RPBE ΔSCF on r²SCAN+rVV10 geometries run on adsorbate-free Ir(111), I atom (bonded to H, and to Ir of the surface) of intact adsorbed HI, 0.98 nm⁻² coverage (remark: not checked against measurements; at best metastable, as a reacted form is lower) finished: ΔBE(I 3d5/2) vs. I bonded to H in HI(g) (adsorbate-free surface work function Φ added) = -1.49 eV
r²SCAN ΔSCF on r²SCAN+rVV10 geometries run on amorphous Al2O3 surface at a coverage of 7.2 F atoms per nm², I atom (bonded to Si) of intact adsorbed SiH2I2, 0.90 nm⁻² coverage (remark: not checked against measurements; one small patch, and a learned potential made the glass; the surface is metastable, as it has a lower form) finished: I 3d5/2 binding energy shift relative to I bonded to Si in gas-phase SiH2I2 = 0.09 eV, initial-state component of the I 3d5/2 binding energy shift with respect to I bound to Si in gaseous SiH2I2 = 0.82 eV, I 3d5/2 core-level shift minus its initial-state part, relative to I bonded to Si in gas-phase SiH2I2 = -0.73 eV